CH3C(O)2CHC(CH2)O* + O* → CH3C(O)2CHC(CH)O* + OH* step on the (110) surface of Mo by optB88-vdW//rev-vdW-DF2 (remark: the same calculation in rev-vdW-DF2 missed its lab check) -> ΔE‡ from the separately adsorbed reactants 1.59 eV
initially bare Ge(100), with buckled dimers (p(2×2)), after adsorbing 1.6 F per nm², reaction 1/2 F2(g) → F(surface), 1.28 nm² cell by rev-vdW-DF2//r²SCAN+rVV10 (remark: r2SCAN+rVV10 missed its lab check on metals) -> average ΔE of reaction over the coverage range from zero to the present coverage -3.54 eV
VRh (#123), DFT-r2SCAN optimised crystal structure by LAK (remark: the lattice has imaginary phonons at 295 K in one or more functionals) -> ballistic-limit conductance per cross-sectional area, current crossing the (001) plane 1.19 ×10¹⁵ S/m², ballistic-limit conductance per cross-sectional area, current crossing the (100) plane 1.33 ×10¹⁵ S/m², ballistic-limit conductance per cross-sectional area, current crossing the (110) plane 1.49 ×10¹⁵ S/m², ballistic-limit conductance per cross-sectional area, current crossing the (101) plane 1.41 ×10¹⁵ S/m², ballistic-limit conductance per cross-sectional area, current crossing the (111) plane 1.50 ×10¹⁵ S/m²
mitrofanovite Pt3Te4 (R-3m), r2SCAN structure by HSE06 hybrid DFT (remark: without dispersion, so weakly bound layers or chains may lie too far apart) -> Fermi velocity averaged over the Fermi surface 8.16 ×10⁵ m/s
gallium(III) oxide (#12), β-Ga2O3 structure, b < c < a, β = 104°, uniaxial tensile stress along [001] by r2SCAN meta-GGA -> interatomic distance of the most elongated Ga-O neighbor pair at 0% strain in tension 1.947 angstrom, interatomic distance of the most elongated Ga-O neighbor pair at 1% strain in tension 1.952 angstrom, interatomic distance of the most elongated Ga-O neighbor pair at 2.5% strain in tension 1.962 angstrom, interatomic distance of the most elongated Ga-O neighbor pair at 5% strain in tension 1.982 angstrom, interatomic distance of the most elongated Ga-O neighbor pair at 6.2% strain in tension 1.993 angstrom, interatomic distance of the most elongated Ga-O neighbor pair at 7.5% strain in tension 2.008 angstrom
PtF2(a) + H(a) → PtF(a) + HF(a) step at the silicon-terminated (011) plane of PtSi (indexed with b < a < c) by rev-vdW-DF2 (remark: this method missed its lab check; a lower minimum lies just before the saddle; only an estimate, as no saddle converged; further bonds break past the saddle) -> ΔE‡ from the separately adsorbed reactants 0.93 eV
amorphous TiO2 with 4.1 OH per nm², reaction O-H* + HfCl4 → O-HfCl3* + HCl at a full inhibitor layer of trimethoxy(propyl)silane (bound by Si(nPr)(OMe)3 + H* → SiC5H13O2* + CH4O; 2.0 per nm²), less one molecule per cell,, 1.46 nm² cell by HSE06-D3(BJ)//r²SCAN+rVV10 (remark: not checked against measurements; one patch of a glass that a learned potential made) -> reaction energy with the products still adsorbed, referenced to the separated reactants -1.45 eV, ΔE_rxn (separated reactants → separated products) -0.90 eV
InGaZnO4 (amorphous, low density, 4.75 g/cm³), O atom (bonded to 1 In, 1 Ga and 1 Zn; 3.73 Å from the defect) at interstitial H (charge +1; as a hydroxyl; nearest metals Ga at 2.5 Å, Ga at 2.7 Å, In at 2.8 Å, Ga at 3.3 Å and Ga at 3.9 Å) by r2SCAN meta-GGA (remark: such values missed their lab check; a learned potential made the glass; includes a lasting rearrangement of the glass) -> ¹⁷O quadrupole coupling constant (C_Q) 5.70 MHz, quadrupolar asymmetry 0.38
the gas-phase reaction PdCp(allyl) → Pd(allyl) + Cp by a collision-limit estimate on r²SCAN-D4//PBE0-D3(BJ) (remark: not checked against measurements) -> upper-bound log10 k(p→∞) at 200 °C, with k in s⁻¹ -14.6, upper-bound log10 k(p→∞) at 300 °C, with k in s⁻¹ -8.4, upper-bound log10 k(p→∞) at 400 °C, with k in s⁻¹ -4.1
a-InZnO (In:Zn = 1:5), hydroxyl's O at interstitial H (charge -1; with two electrons trapped on metals) by r2SCAN meta-GGA (remark: such values missed their lab check; a learned potential made the glass; most sites may ionize in a larger cell; some sites include a lasting rearrangement of the glass; most sites are probably less stable than at charge +1) -> mean magnitude of the ¹⁷O quadrupolar coupling constant C_Q over 8 sites 5.17 MHz, min abs(C_Q) of ¹⁷O over 8 sites 3.17 MHz, maximum absolute nuclear quadrupole coupling constant C_Q of oxygen-17 among 8 sites 6.98 MHz, site-to-site variation in the absolute ¹⁷O quadrupole coupling constant C_Q (1σ, 8 sites) 1.42 MHz, average absolute ¹⁷O quadrupole coupling constant C_Q for the 3 sites where O is bonded to 1 In and 2 Zn 5.09 MHz, size of the quadrupole coupling C_Q of ¹⁷O (mean over the 3 sites where it's bonded to 3 Zn) 4.42 MHz
CaF2(111), ligand transfer F* + BCl3 → Cl* + BFCl2, which hands Cl to a top Ca atom (originally bonded to 7 F), 1.52 nm² cell by rev-vdW-DF2//r²SCAN+rVV10 (remark: r2SCAN+rVV10 missed its lab check on barriers; a lower path may exist; the saddle may be that of another motion) -> energy barrier from the adsorbed state 0.30 eV, apparent activation barrier relative to the separated reactants -0.76 eV, E_TS − E_products(ads) 0.14 eV, effective barrier including desorption, defined as the largest rise from any state to a later state 0.40 eV
3C-SiC (F-43m) with Sb on 1.56% of the C sites (7.6×10²⁰ cm⁻³), periodic array of neutral dopants, at the undoped r2SCAN lattice, site symmetry -43m by r2SCAN meta-GGA (remark: not checked against measurements) -> average first-shell distance around antimony 2.302 angstrom, off-centre displacement of antimony 0.00 angstrom, average first-shell distance around the replaced atom in the undoped lattice 1.887 angstrom
ligand-exchange pathway from Ga(C2H5)3 + Si2H6 to GaH(C2H5)2 + CH3CH2SiH2SiH3 in the gas phase by r²SCAN-D4//ωB97X-D3(BJ) (remark: not checked against measurements) -> reaction enthalpy ΔH_r (298 K) -11.4 kJ mol⁻¹
Ge (Fd-3m) with Bi on 0.781% of the Ge sites (3.4×10²⁰ cm⁻³), periodic array of neutral dopants, at the undoped r2SCAN lattice, no spin-orbit coupling, conduction band edge taken at L by r2SCAN meta-GGA (remark: the same calculation in HSE06 missed its lab check; the band edge that is followed isn't the host's outermost in this method) -> calculated bandgap shift upon doping, measured between the host-like band edges -0.024 eV
diffusion of the Al vacancy along the Σ5 (310)[001] symmetric tilt grain boundary in CsCl-type RhAl by DFT (PBEsol) (remark: not checked against measurements) -> ΔE_seg (reference: same defect in bulk RhAl, negative = segregation favored) -0.24 eV
acetylacetone (enol) adsorbed on β-Si3N4(0001) with 6.0 OH and 6.0 NH per nm², intact molecule, surface coverage 0.67 nm^-2 by r²SCAN+rVV10 (remark: the surface is metastable, as it has a lower form) -> deformation energy of the surface 0.20 eV, adsorbate preparation energy 0.05 eV, interaction energy between the deformed adsorbate and the deformed surface -1.05 eV, nonlocal dispersion component of E_ads -0.32 eV